First-principles data

Q: What does ωB97M-V//ωB97X-D3(BJ) give for gaseous RhH(PF3) (name: hydrido(trifluorophosphine)rhodium)?
A: The E(cation, optimized) − E(cation, neutral geometry) is -0.34 eV and the anion energy change on optimisation from the neutral molecule's geometry is -0.80 eV.